Calculated properties

formula, case, method, remark, result
elementary step MoO(OH)Br2* + * → MoO2Br2* + H* on Mo(111), -, optB88-vdW//rev-vdW-DF2, this method puts whole depositions too far uphill, reaction energy at infinite separation of the adsorbed species -0.93 eV
decomposition of surface-bound CH2C(O)CHC(CH2)O to surface-bound CH2C(O)CHC(CH)O and H on Rh(111) with 3.0 coadsorbed I atoms per nm², supercell area of 1.01 nm², optB88-vdW//rev-vdW-DF2, not checked against measurements, reaction energy at infinite separation of the adsorbed species 0.47 eV
surface reaction BI(ads) → B(ads) + I(ads) on Cu(111), -, rev-vdW-DF2, not checked against measurements, reaction energy at infinite separation of the adsorbed species 0.31 eV
elementary step CH3* + * → CH2* + H* on Ru(0001), -, r2SCAN+rVV10//rev-vdW-DF2, not checked against measurements, reaction energy at infinite separation of the adsorbed species -0.24 eV
bare C54-TiSi2(001) slab, "reaction [C4H9S]* + HfCl4 → Cl* + [C4H9S]HfCl3 at a full inhibitor layer of butanethiol (bound by BuSH → C4H9S* + H*; 5.1 per nm²), less one molecule per cell,, surface cell area 1.57 nm²", r2SCAN+rVV10, not checked against measurements; the separated products may be too high; the slab has a lower form, ΔEr for non-interacting reactants going to non-interacting products 1.18 eV
the reaction WOF4* + AlH3* → AlH3F* + WOF3* on W(110), -, RPBE//rev-vdW-DF2, this method puts whole depositions too far uphill, reaction energy at infinite separation of the adsorbed species -1.88 eV
amorphous HfO2 with 6.7 OH per 100 Å² of surface, "reaction O-[C8H11O2Si]* + Hf(NMe2)4 → O-Hf(NMe2)3* + [C8H11O2Si]NMe2* (Hf(NMe2)4 = tetrakis(dimethylamido)hafnium) at a full inhibitor layer of trimethoxy(phenyl)silane (bound by SiPh(OMe)3 + H* → SiC8H11O2* + CH4O; 2.5 per nm²), less one molecule per cell,, surface cell area 1.19 nm²", r2SCAN+rVV10, not checked against measurements; one patch of a glass that a learned potential made; the reference layer relaxed to a lower form, reaction energy from the separated reactants to the adsorbed products 0.00 eV
bimolecular surface step from Al(N(CH3)2)2* + TiI4* to Al(N(CH3)2)2I* + TiI3* on Al3Ti(110) terminated by Al atoms, -, r2SCAN+rVV10//rev-vdW-DF2, this method puts whole depositions too far uphill; may include the slab's own magnetism, reaction energy at infinite separation of the adsorbed species -0.23 eV
dissociation of adsorbed AlI3 into adsorbed AlI2 and I on the Al/Ir-terminated IrAl(110) surface, -, r2SCAN+rVV10//rev-vdW-DF2, this method puts whole depositions too far uphill, reaction energy at infinite separation of the adsorbed species -0.07 eV
bare (111) face of platinum, "reaction RuCp2 → Ru(C5H5)* + C5H5* (RuCp2 = bis(cyclopentadienyl)ruthenium), surface cell area 1.07 nm²", r2SCAN+rVV10, not checked against measurements; its electronic state is in doubt, "energy of the adsorbed products relative to the separated reactants, with surface annealing -2.80 eV"
amorphous SiO2 with 4.1 OH per 100 Å² of surface, "reaction O-H* + MoO2Cl2 → O-MoO2Cl* + HCl at a full inhibitor layer of (3-aminopropyl)triethoxysilane (bound by APTES + H* → SiC7H18NO2* + C2H6O; 1.4 per nm²), surface cell area 1.45 nm²", rev-vdW-DF2//r2SCAN+rVV10, not checked against measurements; one patch of a glass that a learned potential made; the separated products may be too high; the slab has a lower form, ΔEr for non-interacting reactants going to non-interacting products 0.07 eV
Rh(CH2CHCH2)2* dissociation into Rh(CH2CHCH2)* and CH2CHCH2* on the Al/Rh-terminated RhAl(110) surface, -, rev-vdW-DF2, this method puts whole depositions too far uphill, reaction energy at infinite separation of the adsorbed species 0.09 eV
hydrogen-passivated Si(100)-2×1 surface with one hydrogen atom on each dimer atom, "etch step (*O)(*Si)(*SiH)SiH + F2(g) → (*O)(*SiH)SiHF + *SiF (F2 breaking the Si-Si back bond; O inserted in one of its back bonds), cell area 1.18 nm²", HSE06-D3(BJ)//r2SCAN+rVV10, not checked against measurements, ΔE (separated reactants → product) -7.42 eV
elementary step MoOCl4(ads) + Si(ads) → MoOCl3(ads) + SiCl(ads) on tetragonal MoSi2(112) with Si termination, -, RPBE//rev-vdW-DF2, this method puts whole depositions too far uphill; the surface itself rearranges, reaction energy at infinite separation of the adsorbed species -0.47 eV
transfer of one iodine atom from adsorbed Mo(NH)I2 to the Mo/N-terminated β-Mo2N(001) surface to leave adsorbed Mo(NH)I, -, optB88-vdW//rev-vdW-DF2, this method puts whole depositions too far uphill; the program warned about an electronic state, reaction energy at infinite separation of the adsorbed species -0.47 eV
AlH2F_ad → AlHF_ad + H_ad on Al-terminated γ-TiAl (110), -, rev-vdW-DF2, this method puts whole depositions too far uphill; a bond is so stretched that an adsorbate may be little more than its pieces, reaction energy at infinite separation of the adsorbed species -0.36 eV
"H atom transfer from adsorbed CNH to the Si-terminated Mo5Si3(110) surface, leaving CN*", -, optB88-vdW//rev-vdW-DF2, not checked against measurements, reaction energy at infinite separation of the adsorbed species -0.48 eV
reaction Al(hfac)(CH3)2* → Al(CH3)2* + hfac* on Al-terminated θ-CuAl2(001), hfac: hexafluoroacetylacetonate, rev-vdW-DF2, this method puts whole depositions too far uphill; the surface itself rearranges, reaction energy at infinite separation of the adsorbed species 0.35 eV
reaction Ti(CH3NCH2)* → Ti* + CH3NCH2* on Si-terminated TiSi(210) (axes b < c < a), -, rev-vdW-DF2, this method puts whole depositions too far uphill, reaction energy at infinite separation of the adsorbed species 0.77 eV
elementary step CH3NHCH2* → CH3NHCH* + H* on the Ni-terminated (100) surface of δ-Ni2Si (axes b < a < c), -, rev-vdW-DF2, not checked against measurements, reaction energy at infinite separation of the adsorbed species 0.32 eV
dissociation of adsorbed SiH2I into adsorbed SiH2 and I on the Ni/Si-terminated NiSi(111) surface, -, optB88-vdW//rev-vdW-DF2, not checked against measurements, reaction energy at infinite separation of the adsorbed species -0.51 eV
otherwise clean Si0.75Ge0.25(001)-(2×1) strained to the Si lattice constant (−1.0%), "reaction H* + H* → H2(g) (recombinative desorption) at neighbouring atoms of two dimers in one row (Ge-H and Ge-H), 2.36 nm² supercell", rev-vdW-DF2//r2SCAN+rVV10, not checked against measurements; one random arrangement of the alloy, "reaction energy to the separated products 0.68 eV; reaction energy to the adsorbed products, before desorption 0.61 eV; desorption energy E_des (gaseous product) 0.06 eV"
reaction CoCp2* → Co(cyclo[CCHCHCHCH])(Cp)* + H* on Co/Si-terminated CoSi(100), -, r2SCAN+rVV10//rev-vdW-DF2, this method puts whole depositions too far uphill; the energy of spin polarization is rev-vdW-DF2's; the slab's lower magnetic state isn't used, reaction energy at infinite separation of the adsorbed species -1.45 eV
"transfer of the cyclic ligand from Ru(cyclo[CCHCHCHCHCH])* to the Al-terminated RuAl(100) surface, leaving a bare Ru adatom", -, r2SCAN+rVV10//rev-vdW-DF2, this method puts whole depositions too far uphill, reaction energy at infinite separation of the adsorbed species 1.09 eV